Simulation summary

Formula  System  Method  Remark  Result
amorphous InZnO_x (In/Zn = 1/1)  O atom (bonded to 4 In; 3.33 Å from the defect) at interstitial H (charge +1; as a hydroxyl; nearest metals In at 2.6 Å, Zn at 2.6 Å, In at 2.7 Å, In at 2.9 Å and In at 3.0 Å)  LAK on r2SCAN geometries  such values missed their lab check; a learned potential made the glass; includes a lasting rearrangement of the glass  ¹⁷O quadrupolar coupling constant C_Q -1.49 MHz
amorphous InGaZnO4  O atom (bonded to 1 In, 1 Ga and 2 Zn at 1.84 to 2.14 Å), pristine, quenched model 6  DFT-r2SCAN  such values missed their lab check; a learned potential made the glass; the sign means little, as η is near 1  ¹⁷O quadrupolar coupling constant C_Q 2.39 MHz; electric-field-gradient (EFG) asymmetry η 0.94
amorphous In-Ga-Zn oxide (In:Ga:Zn = 1:1:2)  O atom (bonded to 1 In, 1 Ga and 1 Zn at 1.81 to 2.06 Å), defect-free, quenched sample 1  DFT-r2SCAN  such values missed their lab check; a learned potential made the glass; the sign means little, as η is near 1  ¹⁷O quadrupolar coupling constant C_Q -4.77 MHz; electric-field-gradient (EFG) asymmetry η 0.99
non-crystalline In–Ga–Zn oxide with [In]:[Ga]:[Zn] = 1:1:4  O atom (bonded to 1 Ga and 2 Zn; 3.94 Å from the defect) at an O vacancy (charge +2; the missing O was bonded to 1 In and 3 Zn; nearest metals Zn at 1.9 Å, Zn at 2.1 Å, In at 2.2 Å, Zn at 2.5 Å and Zn at 3.6 Å)  HSE06 on r2SCAN geometries  such values missed their lab check; a learned potential made the glass  ¹⁷O quadrupolar coupling constant C_Q 5.22 MHz